1. As7CsK2 (P21, no. 4): DFT-r2SCAN theoretical density 3.45 g/cm^3, energy of cohesion 2.69 eV per atom
2. VPO4·H2O (C2/c, no. 15): DFT-r2SCAN theoretical density 3.12 g/cm^3, E_hull (compound itself excluded from the hull) -29 meV/atom, energy of cohesion 5.07 eV per atom
3. Cl5CsTl4 (P4/m, no. 83): DFT-PBE theoretical density 5.92 g/cm^3, E_hull (compound itself excluded from the hull) 51 meV/atom, energy of cohesion 2.78 eV per atom
4. K2MgSi (Cmcm): DFT-r2SCAN formation enthalpy -0.02 eV per atom
5. LiRbTe (P4/nmm, no. 129): r2SCAN+rVV10 volume 31.8 Å³ per atom
6. stannite-type copper zinc germanium selenide: HSEsol net magnetization 0.00 μB per atom
7. BaP7 (P-1, no. 2): DFT-HSE06 calculated band-gap energy 1.95 eV
8. Fe3(HPO4)2(OH)5·2H2O (P1, no. 1): r2SCAN+U+rVV10 formation enthalpy -1.56 eV per atom